Calculated properties

formula, symmetry, theory, hole mass (at 5° from c) [m_e]
Li2MnCO7S, #11, r2SCAN+U, 18